Calculated properties

At the DFT (r2SCAN) level, the (11-23) surface of Li2Pr2Cu15 (R-3m) shows an E_surf of 1.34 J/m².
At the r2SCAN+rVV10 level, the (331) As2S5 surface (Fdd2) (remark: perhaps lowered by a distortion) shows an E_surf of 0.33 J/m².
At the DFT (r2SCAN) level, the (02-21) Sc4ZnAl3 surface (R-3m) shows an E_surf of 1.56 J/m².
According to r2SCAN+rVV10, the (151) Cu5Si2 surface (Cmcm) has an E_surf of 1.30 J/m².
At the DFT (r2SCAN) level, the (210) MgSi23 surface (Pm-3n) (remark: perhaps lowered by a distortion) shows an E_surf of 1.09 J/m².
According to DFT (r2SCAN), the (31-3) Ca3ZnO4 surface (Cm) has an E_surf of 0.81 J/m².
At the DFT (r2SCAN) level, the (0001) AlSiSe3 surface (R-3) shows an E_surf of 0.03 J/m².
At the r2SCAN+rVV10 level, the (0001) surface of ZrGeO3 (R-3) shows an E_surf of 0.13 J/m².
According to DFT (r2SCAN), the (10-1) YMoB3 surface (P21/m) has an E_surf of 2.35 J/m².
According to DFT (r2SCAN), the (010) surface of Ti5Os (Cmmm) has an E_surf of 2.33 J/m².
According to r2SCAN+rVV10, the (001) surface of CsHg3Bi (Cmcm) has an E_surf of 0.44 J/m².
According to DFT (PBEsol), the (10-11) HfZnGa surface (P-6m2) has an E_surf of 1.74 J/m².
According to DFT (r2SCAN), the (110) surface of Zr3GeO8 (I-42m) has an E_surf of 1.59 J/m².
According to DFT (r2SCAN), the (11-20) surface of InAsO3 (R3m) has an E_surf of 0.89 J/m².
At the r2SCAN+rVV10 level, the (010) surface of CuCdGaS3 (Cm) shows an E_surf of 0.59 J/m².
According to r2SCAN+rVV10, the (100) Ag3Bi4O12 surface (Im-3) has an E_surf of 0.93 J/m².
According to DFT (r2SCAN), the (310) HfW7 surface (Im-3m) has an E_surf of 3.68 J/m².
According to DFT (r2SCAN), the (10-14) CsK(ClO4)2 surface (R-3m) has an E_surf of 0.12 J/m².
At the r2SCAN+rVV10 level, the (102) ErAgTe2 surface (P-421m) shows an E_surf of 0.60 J/m².
According to DFT (r2SCAN), the (100) Ca2Ag5 surface (Ibam) has an E_surf of 0.78 J/m².
According to DFT (r2SCAN), the (0001) Ni2Se3 surface (P-31c) has an E_surf of 0.42 J/m².
According to DFT (r2SCAN), the (20-1) surface of Sc5SiSe5 (C2/m) has an E_surf of 0.62 J/m².
At the r2SCAN+rVV10 level, the (103) MgCdSn2As4 surface (I-4) shows an E_surf of 0.82 J/m².
According to DFT (r2SCAN), the (101) SrPdIn surface (Pnma) has an E_surf of 0.65 J/m².
At the DFT (r2SCAN) level, the (110) Cu8GeS6 surface (Pna21) (remark: perhaps lowered by a distortion) shows an E_surf of 0.33 J/m².
At the DFT (r2SCAN) level, the (001) distorted infinite-layer CaFeO2 surface shows an E_surf of 1.10 J/m².
According to DFT (r2SCAN), the (100) antiperovskite Ni3InN surface (ISPIN = 1) has an E_surf of 1.29 J/m².
At the r2SCAN+rVV10 level, the (20-1) Ge3AsP2 surface (C2/m) shows an E_surf of 0.16 J/m².
At the r2SCAN+rVV10 level, the (0001) In2Sb2Se5 surface (P-3m1) shows an E_surf of 0.16 J/m².
At the DFT (LDA) level, the (130) surface of ScGe2 (Cmcm) shows an E_surf of 1.35 J/m².
At the DFT (r2SCAN) level, the (102) Ti(CO3)2 surface (P21/c) (remark: perhaps lowered by a distortion) shows an E_surf of 0.68 J/m².
At the DFT (r2SCAN) level, the (112) Ta2Ge surface (Pnma) shows an E_surf of 2.19 J/m².